G0W0 with the Bethe-Salpeter equation (from r2SCAN) predicts that InGaTeO6 [P321, no. 150] has a calculated Eg^opt (G0W0+BSE) of 3.98 eV, a lowest zero-momentum exciton energy EX (G0W0/BSE) of 4.02 eV and a calculated exciton binding energy included in the optical gap of 0.22 eV.